First-principles data

Crystal, Space group, Case, Theory, Remark, Result
C + Y system (two neutral atoms in free space), -, "head-on impact, CM-frame energies, lowest electronic state obtained", scalar-relativistic Hartree-Fock, not checked against measurements, distance of closest approach r_0 at E = 3000 eV 0.2489 Å
monoclinic Ga2O3, -, "Be replacing Ga, Ga tetrahedral site, q = -1, defect density 1e20 cm⁻³, without phonon–carrier scattering", r2SCAN + T-matrix and Boltzmann transport, this method missed its lab check on dopants that give free carriers; the defect's scattering is probably a little low; the change in the bonds probably reaches beyond the atoms calculated; the longest shear waves are probably too slow, mean defect-induced phonon scattering rate at 1 THz 0.10 ns⁻¹
transition state of the gas-phase abstraction Rh(cod)Cp + CH3 → Rh(cyclo[CH2CH2CHCHCH2CHCHCH])Cp + CH4, -, "doublet path; cod: 1,5-cyclooctadiene", ωB97X-D3(BJ), -, abs(ν_imag) 1560 cm^-1; overall charge on the first reactant's atoms by Hirshfeld (stockholder) partitioning 0.03 e; integrated spin density on the atoms of reactant 1 0.45
a-Al2O3 with a surface OH coverage of 7.2 per nm², -, "reaction O-H* + MoOCl4 → O-MoOCl3* + HCl at a full inhibitor layer of bis(dimethylamino)dimethylsilane (bound by SiMe2(NMe2)2 + H* → SiC4H12N* + C2H7N; 1.8 per nm²), less one molecule per cell,, A = 1.11 nm², P = 10 Pa", transition-state theory on HSE06-D3(BJ)//r2SCAN+rVV10, not checked against measurements; one patch of a glass that a learned potential made; the slab has a lower form; with estimated vibrations, "Arrhenius activation energy of the reaction from the adsorbed state at 400 °C 0.29 eV; log k (base 10, k in s⁻¹) for the surface reaction from the adsorbed state at 400 °C 11.0; log10 of the reactive sticking coefficient at 400 °C 0.0"
amorphous InGaO_x (In/Ga = 1/1), -, "O atom (bonded to 3 In and 1 Ga; 3.43 Å from the defect) at an O vacancy (charge +2; the missing O was bonded to 1 In and 2 Ga; nearest metals Ga at 1.9 Å, In at 2.5 Å, Ga at 2.7 Å, In at 3.4 Å and Ga at 3.5 Å)", r2SCAN meta-GGA, "not checked against measurements; a learned potential made the glass; includes a lasting rearrangement of the glass; without the cell's charged background, about 0.2 eV higher per unit of positive charge; with the core hole its sign may differ", initial-state O 1s core-level shift (CLS) from the mean O binding energy in the defect-free film 0.49 eV; defect-induced initial-state shift in the O 1s binding energy of the same atom 0.30 eV
otherwise H-passivated Si(001)-(2×1) surface, -, "band of the wag of BH2 bonded to Ge and Si (mixed with the Ge-B stretch of BH2 bonded to Ge and Si; bend of SiH bonded to B and two Si; the lower in wavenumber of 2 such; one mode per cell) at the reacting site after the step BH3(g) → BH2* + H* (at the two atoms of one dimer (bare Si and bare Ge)), in-plane cell area of 2.4 nm²", DFT (PBEsol), the product may have lower forms, harmonic vibrational frequency 584 cm^-1
amorphous InGaZnO4 cooled from the melt at 270 K/ps, -, "O atom (bonded to 2 Ga and 1 Zn at 1.89 to 2.03 Å), undefected host, quenched structure no. 7", HSE06 on r2SCAN geometries, "such values missed their lab check; a learned potential made the glass; the sign means little, as η is near 1", C_Q (e²qQ/h) of ¹⁷O 5.14 MHz
"gas-phase electron–ReOF2 collision process yielding the ReF2⁺ fragment ion, a neutral O atom and 2 free electrons", -, -, PBE0-D3(BJ)//ωB97X-D3(BJ), not checked against measurements, thermochemical threshold at 0 K 15.68 eV
hydrolysis of the Si–N bond in the silicon nitride cluster model Si(OH)3-NH2 by water in aqueous solution, -, "model with 4 extra explicit waters, reacting associatively in pure water", LC-ωPBE-D3(BJ)/SMD//B3LYP-D4, "this method missed its lab check; in ωB97M-V/SMD it lies below a neighboring minimum, so is no barrier from that side", "relative Gibbs energy of TS2 (2 H transfers, 25 °C, separated reactants = 0) 41.0 kJ mol⁻¹"
YMgZn, P-62m, r2SCAN structure, r2SCAN+SOC, -, "product of bulk resistivity and electron mean free path for current along a, with constant mean free path 27.4 ×10⁻¹⁶ Ω m²; ρλ along the c axis at constant λ 9.28 ×10⁻¹⁶ Ω m²; resistivity times electron mean free path (same λ for all states, from the directional mean of the conductivity) 16.6 ×10⁻¹⁶ Ω m²"
orthorhombic AgCa2Si3, Fmmm, r2SCAN-optimized geometry with lattice parameters a < b < c, DFT (PBEsol), -, "product of bulk resistivity and electron mean free path for current along a, with constant mean free path 41.3 ×10⁻¹⁶ Ω m²; ρλ along the b axis at constant λ 89.2 ×10⁻¹⁶ Ω m²; ρλ along the c axis at constant λ 71.3 ×10⁻¹⁶ Ω m²; resistivity times electron mean free path (same λ for all states, from the directional mean of the conductivity) 60.7 ×10⁻¹⁶ Ω m²"
CH3NHCH2* dissociation to CH3NHCH* + H* at the (0001) surface of cobalt, -, -, harmonic transition-state theory on rev-vdW-DF2, this method missed its lab check on barriers, "log10(k_1/s⁻¹), forward step, T = 200 °C 9.2; log10(k_1/s⁻¹), forward step, T = 300 °C 9.9; log10(k_1/s⁻¹), forward step, T = 400 °C 10.4; log10 of the reverse rate constant in s⁻¹ at 300 °C, per site at unit coverages 8.2"
RhSi, Pnma, "H trapped at a vacancy of Rh, H next to 1 Rh and 1 Si, including the vacancy's formation, H taken from H2 gas, removed Rh referred to the pure element", r2SCAN+rVV10 on rescaled r2SCAN geometries, not checked against measurements, solution energy E_sol excluding zero-point energy 3.14 eV; solution energy including r2SCAN zero-point energy 3.20 eV
fluorine-terminated rutile SnO2(110) at 9.3 F nm⁻², -, "top Sn atom (originally bonded to 5 O and 1 F) carrying 4 Cl (the surface has 4 F fewer), surface area of 1.29 nm² per cell", r2SCAN+rVV10, a state may be metastable; sensitive to the slab's thickness, atomic charge of Sn from Bader analysis 2.18 e; total Bader charge of the ligands -2.02 e; outward displacement of the Sn atom 2.47 Å; shortest bond length between the Sn atom and the surface 2.03 Å; number of surface bonds retained by the Sn atom 1
a-HfO2 with a surface OH coverage of 6.7 per nm², -, "reaction C4H10O3P* + H2O → BuPO3H2 + OH* at a full inhibitor layer of butylphosphonic acid (bound by BuPO3H2 + OH* → PC4H10O3* + H2O; 3.3 per nm²), A = 1.19 nm² per cell", r2SCAN+rVV10, one patch of a glass that a learned potential made; the saddle may be that of another motion, "Bader atomic charge of the H atom taking part in the reaction, at the transition state 0.64 e"
gas-phase dissociative electron attachment e⁻ + GeMe3(CH2tBu) → GeMe3⁻ + CH2tBu, -, -, B2GP-PLYP-D3(BJ)//ωB97X-D3(BJ), not checked against measurements, thermochemical threshold at 0 K 2.14 eV
oxidation of the Si-Si bond in the silicon cluster model SiH2F-SiH3 by H2O2 in aqueous solution, -, "3 additional explicit water molecules, 1 M etchant, stepwise oxidation", DLPNO-CCSD(T)/CBS//B3LYP-D4 plus ωB97M-V/SMD solvation, this method missed its lab check; the change with temperature is unreliable, "log10 k (Eyring, per bond, k in s⁻¹, 80 °C, 1 M etchant) -3.1"
amorphous In-Ga-Zn oxide (In:Ga:Zn = 1:2:1), -, "In atom (with a share of the trapped electrons; neighbours O at 2.08, 2.17, 2.34 and 2.34 Å; nearest metal In at 2.73 Å; 3.35 Å from the defect) at an O vacancy holding one H (charge -1; as H on metal; the missing O was bonded to 1 Ga and 3 Zn; nearest metals Zn at 1.7 Å, Zn at 1.8 Å, Zn at 2.3 Å, Ga at 2.8 Å and In at 3.5 Å)", LAK ΔSCF on r2SCAN geometries, "not checked against measurements; a learned potential made the glass; metals trap two of the electrons, and in HSE06 such forms are almost never as stable as charge +1; without the cell's charged background, about 0.2 eV higher per unit of positive charge", In 3d BE shift vs. mean In BE of the defect-free film -0.53 eV
"gadolinium-doped Al0.75Sc0.25N, rocksalt phase, doping level 8.33% of cation sites", -, "no applied stress, one SQS realization with cell contents Al32Sc12Gd4N48", r2SCAN meta-GGA, not checked against measurements, a-axis lattice constant 4.282 Å
"Sn(NMe2)4 adsorbed on hydroxylated monoclinic ZrO2(-111), with 4.5 bridging OH per nm²", -, "molecular adsorption, coverage 0.75 nm⁻²", rev-vdW-DF2//r2SCAN+rVV10, not checked against measurements; a bond of the surface opens, binding energy to the surface (negative if bound) -1.78 eV
clean Mo(110), -, "tetrakis(dimethylamido)hafnium adsorbed on a full inhibitor layer of acetylacetone (enol) (bound by Hacac → C5H7O2* + ½ H2; 3.3 per nm²), A = 1.54 nm² per cell", optB88-vdW//r2SCAN+rVV10, not checked against measurements, "adsorption energy for molecular (undissociated) adsorption, negative if favorable -0.93 eV"
wurtzite GaN, P6_3mc, "antisite N on the Ga sublattice, lowest-energy structure taken separately for each charge", DD-r2SCAN, not checked against measurements, "minimum principal component of the elastic dipole tensor for q = 0 (positive = expansive) -15.5 eV; P_2 (q = 0), elastic dipole tensor eigenvalue with P_1 ≤ P_2 ≤ P_3 (positive for expansion) -15.5 eV; highest principal component of the elastic dipole tensor, P_max (charge state 0, positive for expansion of the host) 7.4 eV"
RhCp(CO) adsorbed on Rh(211), -, -, rev-vdW-DF2, "some starts fell apart, so it may be short-lived", adsorbate net charge from Bader charge analysis -0.21 e; adsorption-induced work function change at a coverage of one adsorbate per 1.07 nm² -0.52 eV; highest-frequency harmonic mode of the adsorbate 3115 cm^-1
cubic AlNi, Pm-3m, "off-center N_Ni defect, CsCl-type, supercell with 108 lattice sites", r2SCAN meta-GGA, not checked against measurements, "site preference energy (by which it's more stable than N off-centre on a vacant Al site, with the chemical potentials of the host's elements equally far below the pure elements') 2.28 eV; site preference energy (by which it's more stable than interstitial N, with the chemical potentials of the host's elements equally far below the pure elements') 0.62 eV"